We ran DFT-PBE on IrCo (R-3m) (-2.4% biaxial strain in the (0001) plane, other dimensions held) and found that its density of states within about 0.4 eV of the Fermi level is 1.210 states/eV per atom and its largest spin moment on one atom is 1.376 μB.

We ran DFT-PBEsol on hexagonal Fe4HfTa (P63mc) and found that its density of states within about 0.4 eV of the Fermi level is 1.089 states/eV per atom, its spin polarisation near the Fermi level is -9.43 % and its largest spin moment on one atom is 1.646 μB.

When monoclinic C5Ge2Sn5 (Cm) is calculated with DFT-PBE, the density of states within about 0.4 eV of the Fermi level is 0.248 states/eV per atom.

We ran PBE+D3(BJ) on WSeTe (Pm) (+2% biaxial strain in the (001) plane, other dimensions held) and found that its density of states within about 0.4 eV of the Fermi level is 0.311 states/eV per atom, its energy relative to the unstrained cell is 11.49 meV/atom and its mean in-plane stress, positive in tension is 3.834 GPa.

We ran SCAN on polarite (BiPd) and found that its density of states within about 0.4 eV of the Fermi level is 0.452 states/eV per atom.

When rhombohedral LiO13Ti8 (R-3) (P = 4 GPa) is calculated with DFT-PBEsol, the density of states within about 0.4 eV of the Fermi level is 0.288 states/eV per atom.

When orthorhombic Ag9AuIn2 (Cmmm) (+3.38% [001]/[010] shear strain) is calculated with DFT (LDA), the density of states within about 0.4 eV of the Fermi level is 0.295 states/eV per atom.

When tetragonal Nb4P8Pd3 (P-4m2) is calculated with BLYP, the density of states within about 0.4 eV of the Fermi level is 0.418 states/eV per atom.

We ran vdW-DF-cx on Co3NiGe2 (Pm) (+3% shear strain between [100] and [010]) and found that its density of states within about 0.4 eV of the Fermi level is 1.000 states/eV per atom, its spin polarisation near the Fermi level is -16.73 % and its largest spin moment on one atom is 0.498 μB.

When monoclinic C7GeSi8 (Pm) is calculated with DFT-PBE, the density of states within about 0.4 eV of the Fermi level is 0.076 states/eV per atom.

We ran revPBE on Ag5Pb2O6 (P-31m) and found that its density of states within about 0.4 eV of the Fermi level is 0.114 states/eV per atom.

We ran DFT-PBEsol on hexagonal Co6Ge6Mg (P6/mmm) (+1% biaxial strain parallel to (10-10), zero out-of-plane strain) and found that its density of states within about 0.4 eV of the Fermi level is 0.599 states/eV per atom, its energy relative to the unstrained cell is 3.493 meV/atom and its mean in-plane stress, positive in tension is 4.333 GPa.